First-principles data

orthorhombic Mg2CdAu3Zn2 [Immm] by vdW-DF3-opt1 → average volume per atom 17.1 Å^3/atom
Zr2WIn [P4/mmm] by r2SCAN → average volume per atom 20.5 Å^3/atom